Sc2Se2S in C2/m
functional: r2SCANh
theoretical band-gap energy: 1.6 eV

In$_2$Hf$_3$O$_9$ in C2
functional: r²SCAN
volume per atom: 12 Å3/atom

Ni$_3$Cu$_6$Ag$_2$Au$_2$Al$_6$(001) in I4/mmm
functional: r²SCAN
r²SCAN ΔE$_{ads}$(O): 1.54 eV

LaPd5 in P6/mmm, (21-30) surface
functional: r²SCAN
surface energy: 1.5 J m-2